Computed values

MnFeNi [Imm2], -2.4% biaxial strain in the (001) plane
functional: MEAM (force field)
V/N: 11.5 Å³ per atom

SbI4 [Imma]
functional: PBE+D3(BJ)
V/N: 38.5 Å³ per atom